Compound  Case  Functional  Remark  Core-level Zr 3d5/2 binding energy (from the vacuum level of the adsorbate-free surface, calibrated to one measured line) [eV]
clean monoclinic ZrO<sub>2</sub>(-111) surface  surface Zr atom (bonded to 6 O, and to N of the adsorbate; 1.3 Å below the adsorbate-free surface's top heavy atom) beside intact adsorbed pyridine, coverage 0.75 per nm²  HSE06 ΔSCF on r2SCAN+rVV10 geometries  its lab check passed, but had no case like this; its calibration, in a metal, may not carry over; less sure for a transition metal in a compound  186.76